DFT results

With r2SCAN+rVV10, we obtain for I4/mmm SnF4(001) on F-43m BN(100) an interface separation energy of 1.91 J m-2, a minimum atom–atom distance between film and substrate of 1.32 angstrom and an interface dipole Δ of 1.93 eV.

Calculations on the hexagonal MoC(10-10)/cubic NbO(110) interface with r2SCAN+rVV10 yield an interface separation energy of 2.38 J m-2, a minimum atom–atom distance between film and substrate of 2.12 angstrom and a contact potential of 2.79 eV.

With r2SCAN+rVV10, we obtain for the wolframite-type ZnWO4(010)/tetragonal ZnCN2(110) interface an interface separation energy of 0.63 J m-2, a minimum atom–atom distance between film and substrate of 2.00 angstrom and an interface dipole Δ of -0.80 eV.

Calculations on the tetragonal CuAl2(211)/monoclinic LaTaO4(011) interface with r2SCAN+rVV10 (remark: this method failed a lab check: work of separation) yield an interface separation energy of 1.09 J m-2.

Calculations on the monoclinic CoGe(100)/fcc Cu(110) interface with r2SCAN+rVV10 yield an interface separation energy of 3.72 J m-2, a minimum atom–atom distance between film and substrate of 2.51 angstrom and a contact potential of 0.16 eV.

With r2SCAN+rVV10, we obtain for Na(110) on diamond-structured C(001) (remark: this method failed its lab check) a work of interfacial separation per unit area of 1.28 J m-2, a work of adhesion (lesser of the work of separation and twice the metal surface energy) of 0.53 J m-2 and a wetting angle of 0 deg.

Calculations on P63mc ZnO(0001)A on Fdd2 Ba3P4(110) with r2SCAN+rVV10 yield an interface separation energy of 2.00 J m-2, a minimum atom–atom distance between film and substrate of 2.36 angstrom and an interface dipole Δ of 1.48 eV.

With r2SCAN+rVV10, we obtain for the cubic LaSe(100)/CaF2-type NiSi2(110) interface an interface separation energy of 1.77 J m-2, a minimum atom–atom distance between film and substrate of 2.81 angstrom and a contact potential of -2.41 eV.